{"formula": "single Au adatom at a triangular-microfacet step edge (B step) on the (0001) face of Ti", "xc": "transition-state theory on r2SCAN+rVV10 with PBEsol's prefactor", "remark": "this method missed its lab check on barriers; the program warned about an electronic state; only a scale, as the barrier is under 3 kT", "per-path rate constant for adatom hopping on the terrace at 250 °C [s⁻¹]": 9.8e+10, "per-path rate constant for adatom hopping on the terrace at 400 °C [s⁻¹]": 1.8e+11}
{"formula": "a single Au adatom at a B step (with a triangular microfacet) of Ir(111)", "xc": "transition-state theory on r2SCAN+rVV10", "remark": "this method missed its lab check on barriers; the program warned about an electronic state", "per-path rate constant for adatom hopping on the terrace at 25 °C [s⁻¹]": 1.5e+09, "per-path rate constant for adatom hopping on the terrace at 100 °C [s⁻¹]": 5.8e+09, "per-path rate constant for adatom hopping on the terrace at 250 °C [s⁻¹]": 2.7e+10}
{"formula": "a single Sn adatom at an A step (with a square microfacet) of Pt(111)", "xc": "transition-state theory on r2SCAN+rVV10 with PBEsol's prefactor", "remark": "this method missed its lab check on barriers; the slab's magnetism may be an artefact", "per-path rate constant for adatom hopping on the terrace at 25 °C [s⁻¹]": 6.9e+08, "per-path rate constant for adatom hopping on the terrace at 100 °C [s⁻¹]": 3.3e+09, "per-path rate constant for adatom hopping on the terrace at 250 °C [s⁻¹]": 2e+10, "per-path rate constant for adatom hopping on the terrace at 400 °C [s⁻¹]": 5.4e+10}